Computed values

perovskite-phase SrTiO3 with Ba occupying 3 of the Sr sites in 4 formula units (lowest arrangement found, (110) film at 0% biaxial strain, space group Pm) was studied in LDA (remark: not checked against measurements; for one orientation of the dopants), where its strain energy relative to the stress-free cell equals -0.2 meV per formula unit and its mean in-plane stress (positive if tensile) equals 0.1 GPa.
the GaCl + Cl⁻ channel of DEA to gaseous GaCl2 was studied in PBE0-D3(BJ)//ωB97X-D3(BJ) (remark: not checked against measurements), where its thermochemical threshold energy at 0 K equals -1.41 eV.
Within scalar-relativistic r2SCAN, the isolated neutral He–V diatomic system (lowest-energy electronic solution found, head-on encounter, energy as ECM) (remark: not checked against measurements) is found to have a distance of closest approach (at 300 eV) of 0.3665 Å, a distance of closest approach (at 1000 eV) of 0.2132 Å and a distance of closest approach (at 3000 eV) of 0.1107 Å.
The reaction HfI2* + F* + SiI4(g) → HfI3* + SiFI3(g) at a top Hf atom (originally bonded to 6 F) on amorphous HfF4 (surface area of 1.39 nm² per cell) was studied in RPBE//r2SCAN+rVV10 (remark: not checked against measurements; a state may be metastable; one site of one small amorphous model), where its reaction energy of the ligand's uptake equals 0.46 eV.
Within r2SCAN+rVV10, the etch step (*N)SiF3 + MeOH(g) → *NH + SiF3(OCH3)(g) (MeOH breaking the last Si-N back bond; once the site has reacted with 2 HF; the site also has a dative bond) on β-Si3N4(0001) with 6.0 NH2 and 6.0 NH per nm² (1.50 nm² cell) (remark: not checked against measurements; the reference surface relaxed to a lower form) is found to have an adsorption energy before reaction (negative if bound) of -0.58 eV, a reaction energy (from the separated reactants to the separated products) of -0.24 eV, a reaction energy (from the separated reactants to the adsorbed products, before desorption) of -1.06 eV and a desorption energy of the gaseous product of 0.82 eV.
aqueous [TeO2F3(OH)]²⁻ (octahedral, singlet) was studied in B3LYP-D4/C-PCM with 12 explicit outer waters, where its mean bond length from Te to F equals 1.986 Å, its mean bond length from Te to oxo equals 1.868 Å, its mean bond length from Te to hydroxide equals 1.976 Å, its number of hydrogen bonds donated to the outer waters equals 1 and its number of hydrogen bonds accepted from the outer waters equals 7.
Within r²SCAN, wurtzite-type Al0.67Sc0.33N with lanthanum substituted on 8.33% of the cation sites ((0001) film, εxx = εyy = +1%, single SQS cell (Al28Sc16La4N48)) (remark: not checked against measurements) is found to have a static permittivity perpendicular to c (at fixed strain) of 11.40 and a static permittivity along c (at fixed strain) of 15.75.
Within LAK on r2SCAN geometries, an In atom (neighbours O at 2.08, 2.09, 2.11, 2.16 and 2.17 Å; nearest metal Ga at 3.10 Å; 4.34 Å from the defect) at an O vacancy (charge +1; the missing O was bonded to 2 In and 1 Ga; nearest metals Ga at 1.8 Å, In at 2.5 Å, In at 2.5 Å, Zn at 2.9 Å and Ga at 3.0 Å) in amorphous phase of In-Ga-Zn-O with 2:3:1 cation stoichiometry (remark: a learned potential made the glass; it may ionize in a larger cell; this form is never the stable one in HSE06) is found to have a net s spin on the atom (in its PAW sphere) of 0.004 electrons, a net p spin on the atom (in its PAW sphere) of 0.001 electrons and a net d spin on the atom (in its PAW sphere) of 0.000 electrons.
the reaction Ta(N(CH3)2)5(g) + 3 AlH3(N(CH3)3)(g) → Al3Ta(s) + 3 N(CH3)3(g) + 5 CH3NCH2(g) + 7 H2(g) was studied in optB88-vdW//rev-vdW-DF2 (remark: this method missed its lab check, putting depositions too far uphill), where its electronic reaction energy equals 6.60 eV, its reaction free energy with each gas at 1 bar (200 °C) equals -1.67 eV, its reaction free energy with each gas at 1 bar (300 °C) equals -3.17 eV and its reaction free energy with each gas at 1 bar (400 °C) equals -4.68 eV.
Within ωB97M(2)//PBE0-D3(BJ), the gas-phase reaction BiI3 + H2O → BiI2(OH) + HI (remark: not checked against measurements) is found to have a reaction enthalpy at 298 K of 95.4 kJ/mol.
Within HSE06 ΔSCF on r2SCAN+rVV10 geometries, a C atom (in C6H17HfN2; bonded to 2 H, N and C; one of 2 alike) of the adsorbed product of the step O-Hf(NEtMe)3* + H2 → O-HfH(NEtMe)2* + HNEtMe (earlier: Hf(NEtMe)4 binds at O-H and loses NEtMe as HNEtMe) on low-cristobalite SiO2 (101) facet terminated by single silanols at 4.9/nm² (adsorbed at an areal density of 0.61/nm²) (remark: not checked against measurements; the product may have lower forms) is found to have a core-level C 1s binding-energy shift (relative to C bonded to 2 H, N and C in gaseous Hf(NEtMe)4) of -0.23 eV.
Within ωB97M(2)//PBE0-D3(BJ), the gas-phase reaction Ge(OH) → Ge + OH (remark: not checked against measurements) is found to have a bond dissociation enthalpy at 298 K of 410.4 kJ/mol.
Within r2SCAN-D4//PBE0-D3(BJ), the gas-phase reaction [BMe2(OH)]2 → 2 BMe2(OH) (remark: not checked against measurements; the dimer is a loose pair) is found to have a dissociation enthalpy at 298 K of 20.7 kJ/mol.
Within ωB97M-V//ωB97X-D3(BJ), the MnBr + Br⁻ channel of DEA to gaseous MnBr2 (remark: not checked against measurements) is found to have a thermochemical threshold energy at 0 K of 0.71 eV.
Within r2SCAN+rVV10 on rescaled rev-vdW-DF2 geometries, Br in place of one Si atom 0.6 Å below the Co/Si-terminated CoSi(100) surface (Br relaxes off the site) (remark: the same calculation in rev-vdW-DF2 missed its lab check on pure metals; the slab may have a lower magnetic state; the clean slab may be magnetic) is found to have a substitution energy (Br taken from gaseous HBr minus ½ H2, Si returned to solid Si) of 0.96 eV.
Within HSE06, Cu at an interstitial site (Cu_i) in diamond-cubic germanium in Fd-3m, no. 227 (net charge +1 e) (remark: rough, as it relaxed to another structure than r2SCAN's; that move may be an artifact of one k-point) is found to have a distance from Cu to Ge (the nearest Ge) of 2.51 Å, a distance from Cu to Ge (the 2nd to 4th nearest Ge) of 2.54 Å, a distance from Cu to Ge (the 5th to 7th nearest Ge) of 2.84 Å and a distance from Cu to Ge (the 8th to 10th nearest Ge) of 2.89 Å.
Within rev-vdW-DF2, surface decomposition of MoO2Br* to MoOBr* + O* on the Si termination of tetragonal-phase MoSi2(112) (remark: this method puts whole depositions too far uphill; the surface itself rearranges) is found to have a reaction energy (each species adsorbed separately) of -0.10 eV.
gaseous ReBr2 (name: rhenium dibromide) was studied in binary-encounter-Bethe (BEB) theory on Hartree-Fock orbitals with an ωB97M-V threshold (remark: not checked against measurements; Hartree-Fock's electronic state may differ from DFT's), where its electron-impact ionization rate coefficient (Maxwellian electrons, kT = 2 eV) equals 4.6e-16 m³/s, its electron-impact ionization rate coefficient (Maxwellian electrons, kT = 3 eV) equals 3.6e-15 m³/s, its electron-impact ionization rate coefficient (Maxwellian electrons, kT = 5 eV) equals 2.2e-14 m³/s and its electron-impact ionization rate coefficient (Maxwellian electrons, kT = 10 eV) equals 1e-13 m³/s.
Within PBE0-D3(BJ)//ωB97X-D3(BJ), the gas-phase dissociation AlMe(NMe2)2 → AlMe(NMe2) + NMe2 (remark: not checked against measurements) is found to have a bond dissociation energy at 0 K of 3.69 eV.
An H atom (of a hydroxyl; nearest O at 0.968 and 2.75 Å; its O has Ga at 1.94 Å (which has 5 O), Zn at 2.03 Å (4 O)) at interstitial H (charge +1; as a hydroxyl; nearest metals Ga at 2.5 Å, Zn at 2.5 Å, Zn at 2.6 Å, Zn at 2.7 Å and In at 2.8 Å) in amorphous phase of In-Ga-Zn-O with 1:1:4 cation stoichiometry was studied in r²SCAN (remark: such values missed their lab check, which had only other elements; a learned potential made the glass), where its quadrupole coupling C_Q of ²H equals 0.297 MHz and its field-gradient asymmetry η equals 0.06.
Within ωB97X-D3(BJ), gaseous Mo(NH2)3 (name: triamidomolybdenum) is found to have a Hirshfeld charge on the Mo atom of 0.62 e, a Hirshfeld charge on each amido ligand of -0.21 e, a Hirshfeld spin population on the Mo atom of 2.77 and a Hirshfeld spin population on each amido ligand of 0.08.
Within r2SCAN ΔSCF on r2SCAN+rVV10 geometries, a Ge atom (bonded to 2 H, and to O of the surface) of intact adsorbed GeH2 on hydroxylated α-Al2O3(0001) termination with 15.3 μ-OH/nm² (adsorbed at an areal density of 0.73/nm²) (remark: its lab check passed, but had no case like this; a 3p hole stands in for the 3d one) is found to have a core-level Ge 3d5/2 binding energy (from the vacuum level of the adsorbate-free surface, calibrated to one measured line) of 34.01 eV.
Within r2SCAN+rVV10, Nb on W's site beside N on Se's site in free-standing monolayer 2H-WSe2 (remark: a lower bound, as the guest's own compounds aren't counted; not checked against measurements) is found to have a formation energy when neutral (W-rich, with Nb from bcc Nb and N from N2 gas) of -0.88 eV and a formation energy when neutral (Se-rich, with Nb from bcc Nb and N from N2 gas) of -1.69 eV.
Within r²SCAN, an O atom (bonded to 1 In and 3 Zn; 2.60 Å from the defect) at interstitial H (charge +1; as a hydroxyl; nearest metals Zn at 2.3 Å, Ga at 2.4 Å, Zn at 2.8 Å, Zn at 2.9 Å and Zn at 3.1 Å) in InGaZnO4 in a low-density amorphous state at 5.53 g/cm³ (remark: not checked against measurements; a learned potential made the glass; without the cell's charged background, about 0.2 eV higher per unit of positive charge; with the core hole its sign may differ) is found to have an initial-state O 1s binding-energy shift (relative to its element's mean in the defect-free film) of -0.16 eV and an initial-state O 1s binding-energy shift (relative to the same atom without the defect) of 0.24 eV.
Within PBE0-D3(BJ)//ωB97X-D3(BJ), the gas-phase dissociation GeH2(PH3) → GeH(PH3) + H (remark: not checked against measurements) is found to have a bond dissociation energy at 0 K of 2.81 eV.
MoO2Cl2 adsorbed on a full inhibitor layer of trimethoxy(propyl)silane (bound by Si(nPr)(OMe)3 + H* → SiC5H13O2* + CH4O; 2.5 per nm²), less one molecule per cell, on OH-terminated amorphous HfO2 (6.7 OH nm⁻²) (in-plane cell area 1.19 nm², pressure of the gas 10 Pa) was studied in transition-state theory on optB88-vdW//r2SCAN+rVV10 (remark: not checked against measurements; one patch of a glass that a learned potential made; with estimated vibrations), where its log10 of the equilibrium fractional coverage by the intact molecule, ignoring reactions (400 °C) equals -1.4.
the isolated neutral Sn–W diatomic system (lowest state found, E(AB) − E(A) − E(B)) was studied in scalar-relativistic Hartree-Fock (remark: not checked against measurements; lacks spin-orbit coupling, which matters here), where its interaction energy (1.8 Å apart) equals 11.81 eV, its interaction energy (2 Å apart) equals 5.039 eV, its interaction energy (2.2 Å apart) equals 1.895 eV and its interaction energy (2.4 Å apart) equals 0.487 eV.
Within ωB97M-V//ωB97X-D3(BJ), cleavage of the CFCl–F bond in gas-phase CF2Cl (remark: not checked against measurements) is found to have a bond dissociation energy at 0 K of 3.91 eV.
an interstitial S atom beneath the CoSi2(111) surface with Si termination (2.0 × 10¹⁴ S atoms/cm², most stable position in the 2.58–5.16 Å depth range) was studied in rev-vdW-DF2 (remark: metastable, as a structure with a displaced host atom lies over 1 eV lower), where its largest displacement of a host atom equals 0.78 Å and its strain energy of the host lattice equals 3.06 eV.
Ti(CH3C(CH2)CH3)(CH3)Cl2 adsorbed on Al-terminated γ-TiAl(110) was studied in r2SCAN+rVV10//rev-vdW-DF2 (remark: the same calculation in rev-vdW-DF2 missed its lab check; some starts fell apart, so it may be short-lived; the slab's lower magnetic state isn't used), where its formation energy (against Ti(s), CH4(g), HCl(g) and H2(g)) equals -0.62 eV.
Within LAK on r2SCAN geometries, an O atom (bonded to 3 Ga; 2.76 Å from the defect) at an O vacancy holding one H (charge +1; as H on metal; the missing O was bonded to 4 Ga; nearest metals Ga at 1.8 Å, Ga at 2.1 Å, Ga at 2.2 Å, Ga at 2.3 Å and Ga at 3.4 Å) in amorphous Ga2O3 (remark: such values missed their lab check; a learned potential made the glass) is found to have a quadrupole coupling C_Q of ¹⁷O of 3.67 MHz.
A C atom (bonded to 2 C and O) of intact adsorbed acetylacetone (enol) on bare Al(111) (coverage 0.91 per nm²) was studied in PBEsol ΔSCF on r2SCAN+rVV10 geometries (remark: not checked against measurements), where its core-level C 1s binding-energy shift (relative to C bonded to O and 2 C in gaseous Hacac, 1.25, 1.43 and 1.50 Å from its heavy neighbours, after adding the adsorbate-free surface's work function) equals -2.98 eV.